First-principles data

We ran LDA on Cu2AgVTe4 (P-42m) and found that its formation energy is -0.2 eV/atom.